MgK2ZnH5F [I4mm] by PET-MAD-S 1.6 (machine-learned potential) -> mean atomic volume 12.2 Å³/atom